DFT results

| Formula | Space group | Case | Theory | Remark | Energy of formation [eV per atom] | lab value |
|---|---|---|---|---|---|---|
| Sc2AsPO6 | R3m | - | LDA | - | -2.76 | - |
| Mg₄ZnGa | No. 123 | - | GGA-PBEsol | - | -0.06 | - |
| Ni2V2O7 | C2/m | - | HSE | - | -2.07 | - |
| CaSn₂Ge₂O₉ | No. 5 | - | MACE-MPA-0 (machine-learned potential) | - | -1.93 | - |
| Ni₅O₈ | No. 12 | - | vdW-DF2 | not the ground state; doubtful: it includes the strain energy of another functional's geometry | -0.96 | - |
| Sr₈Bi₃SbO₂ | No. 38 | - | r2SCAN+D4 | doubtful: it includes the strain energy of another functional's geometry | -1.76 | - |
| ZrTi2WC4 | C2/m | - | PET-OMat-S (machine-learned potential) | - | -0.67 | - |
| Ti₂HfMoC₄ | No. 12 | - | PET-OMAD-S (machine-learned potential) | - | -0.74 | - |
| La₄CoBi₂ | No. 65 | - | BEEF-vdW | - | -0.60 | - |
| ZrS₂Br₂ | No. 2 | - | rVV10 | - | -1.42 | - |
| SrHN | No. 107 | - | HSE | - | -0.67 | - |
| δ-Pd₂Al₃ | - | - | GGA-PBEsol | - | -0.79 | - |
| Pd₄Pt₂Ge₃ | No. 38 | - | vdW-DF2 | - | -0.32 | - |
| La2Pd3Pt9Sb2 | I4/mmm | - | MS1 | doubtful: it includes the strain energy of another functional's geometry | -0.51 | - |
| Pt₇SnSb₂ | No. 139 | - | BEEF-vdW | doubtful: it includes the strain energy of another functional's geometry | -0.28 | - |
| TaNbMoP₃ | No. 8 | - | GGA-PBEsol | - | -0.95 | - |
| MgOsO₄ | No. 65 | - | HSE | doubtful: it includes the strain energy of another functional's geometry | -1.53 | - |
| Mo3Te2Se4 | Cm | - | r2SCAN+D3(BJ) | - | -0.59 | - |
| Hf₃Te₂ | No. 139 | 2D form, 1 layer | r2SCAN+rVV10 | - | -0.62 | - |
| RbAgAu₂Se₂ | No. 12 | - | PET-OMat-S+D3(BJ) (machine-learned potential) | doubtful: it relaxed to a cell whose proportions differ from the given one's by over 8% | -0.37 | - |
| Pb4Sn2Te3Se3 | C2/m | - | WC | doubtful: it includes the strain energy of another functional's geometry | -0.45 | - |
| orthorhombic YAlO₃ | - | - | r2SCAN+D3(BJ)-ATM | - | -3.70 | formation enthalpy -1813.4 kJ/mol (perovskite, 298 K) |
| ordered PbS₀.₄Se₀.₂Te₀.₄ | No. 12 | - | GGA-PBEsol | - | -0.46 | - |
| NbCu₂ | No. 191 | - | optB86b-vdW | doubtful: it includes the strain energy of another functional's geometry | -0.01 | - |
| Ni3CuAl6 | P3m1 | - | GGA-PBEsol | - | -0.54 | - |
| Zr10Ga3Bi3 | P-62m | - | TM | doubtful: it includes the strain energy of another functional's geometry | -0.56 | - |
| Cu4Cd2Si2Te7Se | P1 | - | LDA | doubtful: it includes the strain energy of another functional's geometry | -0.06 | - |
| La2Pt2In | P4/mbm | - | GGA-PBEsol | - | -1.03 | - |
| Ag₅Se | No. 189 | - | LDA | doubtful: it includes the strain energy of another functional's geometry | 0.03 | - |
| Ni₆TiSi₃Ge | No. 38 | - | GGA-PBEsol | - | -0.61 | - |
| Au₄Ag₃Al | No. 123 | - | GGA-PBEsol | - | -0.15 | - |
| Ti₆C₅O | No. 12 | - | HSE | doubtful: it includes the strain energy of another functional's geometry | -1.36 | - |